Computed values

We ran PBEsol on PdAuSn₄Sb₄ (C222) (under uniaxial strain of +2.4% in the [010] direction, other dimensions fixed) and found that its mean NN distance is 2.828 Å, its minimum first-shell coordination distance d_min of Au is 2.901 Å and its maximum first-shell bond length around gold is 2.931 Å. We ran PBEsol on Sr₃Al₂Sn₂ (Immm) (+4.5% biaxial (001) strain at constant perpendicular cell length) and found that its mean NN distance is 3.034 Å, its minimum first-shell coordination distance d_min of Sn is 2.782 Å and its maximum first-shell bond length around tin is 2.782 Å. When SnMoSe₄ (P2/m) (in the unit cell of SnMoS₄) is calculated with rev-vdW-DF2, the mean NN distance is 2.543 Å and the ⟨d⟩ from the Se site to its 3 NNs is 2.613 Å. When PbSrHf2O6 (Fm-3m) (on the lattice of PbSrTi2O6) is calculated with LDA, the mean NN distance is 2.099 Å and the ⟨d⟩ from the Hf site to its 6 NNs is 1.938 Å. We ran rev-vdW-DF2 on Sn₂SSe (Pmn2₁) (+2% biaxial (010) strain at constant perpendicular cell length) and found that its mean NN distance is 2.713 Å, its minimum first-shell coordination distance d_min of Sn is 2.639 Å and its maximum first-shell bond length around tin is 2.818 Å. When In₃PAsSb (Cm) (-3.6% biaxial (001) strain at constant perpendicular cell length) is calculated with PBE, the mean NN distance is 2.597 Å, the minimum first-shell coordination distance d_min of P is 2.527 Å and the maximum first-shell bond length around phosphorus is 2.569 Å. When a freestanding sheet of TiSeTe (in the unit cell of MoSeTe) is calculated with PBE, the mean NN distance is 2.605 Å, the thickness excluding van der Waals radii is 3.837 Å and the ⟨d⟩ from the Ti site to its 6 NNs is 2.668 Å. We ran r2SCAN on KSrWNbO6 (F-43m) (on the lattice of KCaWNbO6) and found that its mean NN distance is 2.135 Å and its ⟨d⟩ from the Sr site to its 12 NNs is 2.806 Å. We ran LDA on Hf3Nb2C5 (R-3m) (+2.4% biaxial strain in the (0001) plane, other dimensions held) and found that its mean NN distance is 2.288 Å, its minimum first-shell coordination distance d_min of Nb is 2.258 Å and its maximum first-shell bond length around niobium is 2.281 Å. We ran r2SCAN on TaNb₄C₅ (P6̄m2) (in the unit cell of TaNb₄N₅) and found that its mean NN distance is 2.229 Å and its ⟨d⟩ from the C site to its 6 NNs is 2.230 Å. We ran PBE on Y₄Bi₃Sb (Pm3̄m) (+3% [110]/[001] shear strain) and found that its mean NN distance is 3.148 Å, its minimum first-shell coordination distance d_min of Bi is 3.148 Å and its maximum first-shell bond length around bismuth is 3.148 Å. We ran PBEsol on ZrTiVN3 (P3m1) (-3% biaxial strain in the (11-20) plane, other dimensions held) and found that its mean NN distance is 2.051 Å, its minimum first-shell coordination distance d_min of Ti is 2.038 Å and its maximum first-shell bond length around titanium is 2.097 Å. When cesium chromium tribromide (C2/m) (in the unit cell of CsCrCl₃) is calculated with PBEsol, the mean NN distance is 2.768 Å and the Br-site bond distance averaged over the first neighbor shell is 2.578 Å. We ran r2SCAN on a freestanding sheet of tungsten diselenide (both in-plane lattice constants changed by +1%) and found that its mean NN distance is 2.541 Å, its thickness excluding van der Waals radii is 3.299 Å, its minimum first-shell coordination distance d_min of Se is 2.541 Å and its maximum first-shell bond length around selenium is 2.541 Å. We ran PBEsol on CoNiAl2 (Pm) (+1.6% biaxial strain in the (001) plane, other dimensions held) and found that its mean NN distance is 2.431 Å, its minimum first-shell coordination distance d_min of Co is 2.364 Å and its maximum first-shell bond length around cobalt is 3.063 Å. We ran PBE+D3(BJ) on WMo₃S₅Se₃ (Cm) (+2.4% biaxial (100) strain at constant perpendicular cell length) and found that its mean NN distance is 2.449 Å, its minimum first-shell coordination distance d_min of W is 2.412 Å and its maximum first-shell bond length around tungsten is 2.549 Å.